At the r²SCAN level, tetragonal BeZn$_{3}$O$_{4}$ [I$\bar{4}$2m, no. 121] shows a maximum directional lattice thermal conductivity at 300 K from the Boltzmann transport equation with r2SCAN of 23.79 W/(m K). According to r²SCAN, sulvanite Cu3VS4 [P-43m] has a maximum directional lattice thermal conductivity at 300 K from the Boltzmann transport equation with r2SCAN of 8.70 W/(m K). According to r²SCAN, trigonal Y$_{2}$O$_{2}$Se [P$\bar{3}$m1, no. 164] has a maximum directional lattice thermal conductivity at 300 K from the Boltzmann transport equation with r2SCAN of 15.75 W/(m K). At the r²SCAN level, LiGaS2 [Pna21] shows a maximum directional lattice thermal conductivity at 300 K from the Boltzmann transport equation with r2SCAN of 13.44 W/(m K) and an increase in κ$_{L}$ from natural abundance to isotopically pure at 300 K in r2SCAN of 2.31 %.